Calculations on Fe4AlGa3Ge4 (space group I4mm) with SevenNet-l3i5 (machine-learned potential) yield a Hill-averaged shear modulus G_H of 35.82 GPa, an isotropic Young's modulus in the Voigt–Reuss–Hill (VRH) scheme of 96.74 GPa, a maximum zone-centre phonon frequency ω_max of the modelled cell of 265.2 1/cm, a mixing energy relative to FeAlGe and FeGaGe in the P4/nmm structure of -0.602 meV atom⁻¹, a Voigt-Reuss-Hill Poisson ratio ν_VRH of 0.350 and a longitudinal sound velocity v_l (polycrystalline) of 4.689 km s⁻¹.
Calculations on TaAu (space group Pmmn, orthorhombic) with MACE-MPA-0 (machine-learned potential) (remark: doubtful: it relaxed to a cell whose proportions differ from the given one's by over 8%) yield a Hill-averaged shear modulus G_H of 38.85 GPa, an isotropic Young's modulus in the Voigt–Reuss–Hill (VRH) scheme of 109.6 GPa, a Voigt-Reuss-Hill Poisson ratio ν_VRH of 0.410, a longitudinal sound velocity v_l (polycrystalline) of 3.781 km s⁻¹, a S-wave velocity of the polycrystalline material of 1.478 km s⁻¹ and a θ_D from elastic constants of 191.6 K.
Calculations on Hf2ZnC (space group P6_3/mmc, hexagonal) with PET-OMat-S (machine-learned potential) yield a Hill-averaged shear modulus G_H of 69.53 GPa, an isotropic Young's modulus in the Voigt–Reuss–Hill (VRH) scheme of 175.0 GPa, a C11 of 258.9 GPa, a C12 of 78.31 GPa, a C13 of 60.07 GPa and a C33 of 188.1 GPa.
With GGA-PBEsol, we obtain for MgZnPbSnS4 (space group P2/m, monoclinic) a Hill-averaged shear modulus G_H of 30.04 GPa, an isotropic Young's modulus in the Voigt–Reuss–Hill (VRH) scheme of 79.12 GPa, a maximum zone-centre phonon frequency ω_max of the modelled cell of 259.7 1/cm, a Voigt-Reuss-Hill Poisson ratio ν_VRH of 0.317, a longitudinal sound velocity v_l (polycrystalline) of 4.521 km s⁻¹ and a S-wave velocity of the polycrystalline material of 2.341 km s⁻¹.